Simulation summary

r2SCAN meta-GGA predicts that CsTe2Y (R3m) (in the unit cell of CsBiTe2) has a mean nearest-neighbor separation of 3.324 Å and an Y-site bond length averaged over the 6 nearest neighbours of 3.150 Å.